Simulation summary

Calculations on tetragonal Tm4Si2O7S3 (I4_1/amd) with r²SCAN yield an average Bader volume of Tm of 12.9 Å^3, an average Bader volume of Si of 2.7 Å^3, an average Bader volume of O of 12.7 Å^3 and an average Bader volume of S of 25.5 Å^3. With r²SCAN+U, we obtain for monoclinic NiNa6O4 (Cc) an average Bader volume of Na of 8.8 Å^3, an average Bader volume of Ni of 10.9 Å^3 and an average Bader volume of O of 19.7 Å^3. With r²SCAN, we obtain for tetragonal InIr2La2 (P4/mbm) an average Bader volume of La of 20.9 Å^3, an average Bader volume of Ir of 25.9 Å^3 and an average Bader volume of In of 25.4 Å^3. With r²SCAN, we obtain for tetragonal CuNb4Si (P4/mcc) an average Bader volume of Nb of 16.4 Å^3, an average Bader volume of Cu of 14.8 Å^3 and an average Bader volume of Si of 16.4 Å^3.